First-principles data

Q: What does r2SCAN meta-GGA give for HfNbCu2Si4 (P4mm)?
A: The number of electrons in occupied 5d states per Hf atom is 3.5, the occupied Hf 5d band centre relative to EF is -2.79 eV, the number of electrons in occupied 4d states per Nb atom is 4.6, the occupied Nb 4d band centre relative to EF is -2.87 eV, the number of electrons in occupied 3d states per Cu atom is 9.7 and the occupied Cu 3d band centre relative to EF is -3.89 eV.

Task: estimate the r2SCAN meta-GGA result for YAu2Ga2 (I4/mmm).
Answer: number of electrons in occupied 4p states per Ga atom 2.6 and occupied Ga 4p band centre relative to EF -3.37 eV

Task: estimate the r2SCAN meta-GGA result for Hf4Al3C6 (P63/mmc).
Answer: number of electrons in occupied 5d states per Hf atom 2.8, number of electrons in occupied 3p states per Al atom 1.5, number of electrons in occupied 2p states per C atom 3.6 and occupied C 2p band centre relative to EF -3.79 eV

Q: What does r2SCAN meta-GGA give for Ni13Ga3Ge6 (P3121)?
A: The number of electrons in occupied 3d states per Ni atom is 8.9, the occupied Ni 3d band centre relative to EF is -2.23 eV, the number of electrons in occupied 4s states per Ga atom is 1.2, the occupied Ga 4s band centre relative to EF is -7.44 eV, the number of electrons in occupied 4p states per Ga atom is 2.4 and the occupied Ga 4p band centre relative to EF is -4.58 eV.